CsK2TlCl4 in P2/m, +2.4% biaxial strain in the (001) plane by HISS => theoretical smallest valence-to-conduction band gap at the same k-point 5.583 eV, elastic strain energy 2.646 meV per atom, ⟨σ_∥⟩ (tension positive) 0.501 GPa
cubic H in Pa3̄, at 2 GPa by RS-DDH => theoretical smallest valence-to-conduction band gap at the same k-point 14.56 eV; vs measured: H2 (solid, P63/mmc): optical gap = 10.9 eV (electronic excitation threshold at zero pressure)